When the reaction H2 → H* + H* (dissociative adsorption) on clean TiO2(110) surface of rutile (periodic surface cell, 1.15 nm²) is calculated with transition-state theory on RPBE//r2SCAN+rVV10 (remark: r2SCAN+rVV10 missed its lab check on barriers; sensitive to the slab's thickness), the base-10 logarithm of the per-site rate (s⁻¹, per free site) of barrier crossing from the gas at 1 Torr and 100 °C is -11.3, the base-10 logarithm of the per-site rate (s⁻¹, per free site) of barrier crossing from the gas at 1 Torr and 200 °C is -8.2, the base-10 logarithm of the per-site rate (s⁻¹, per free site) of barrier crossing from the gas at 1 Torr and 300 °C is -6.2 and the base-10 logarithm of the per-site rate (s⁻¹, per free site) of barrier crossing from the gas at 1 Torr and 400 °C is -4.8.